Task: estimate the DD-PBE0 on HSE06 geometries result for the Al-vacancy pair (Al_{La}–V_{O}) in A-type La2O3 (charge -2, spin 1, on the O site with 4 La at a mean 2.39 Å, about C1 symmetry, nucleus: La with 7 O at 2.32 to 2.73 Å, 6.76 Å from the atom with the most spin) (remark: hardly checked against measurements for such a metal; the ground state is unsure; probably depends on the cell's size; the orbital term is left out, and may be large; the isotropic part lacks core polarization).
Answer: ¹³⁹La Fermi contact hyperfine coupling 16.2 MHz and anisotropic HF constant b of ¹³⁹La (defined by A∥ = a + 2b) -0.29 MHz